[r2SCAN-D4//ωB97X-D3(BJ)] gas-phase dissociative ionization e⁻ + MoO2(NMe2) → MoO2⁺ + NMe2 + 2 e⁻ (remark: not checked against measurements): 0 K thermochemical threshold energy = 12.42 eV
[CCSD(T)//ωB97X-D3(BJ)] electron-impact fragmentation of GeOCl gas into the cation GeCl⁺ and the atomic anion O⁻ (remark: not checked against measurements): 0 K thermochemical threshold energy = 10.05 eV
[B2GP-PLYP-D3(BJ)//ωB97X-D3(BJ)] gas-phase ion-pair formation e⁻ + Al(CH2Ph)Cl2 → Al(CH2Ph)Cl⁺ (rearranged) + Cl⁻ + e⁻ (remark: not checked against measurements): 0 K thermochemical threshold energy = 7.93 eV
[CCSD(T)//ωB97X-D3(BJ)] the gas-phase dissociative electron attachment e⁻ + ZnEtI → ZnEt + I⁻ (remark: not checked against measurements): 0 K thermochemical threshold energy = 0.52 eV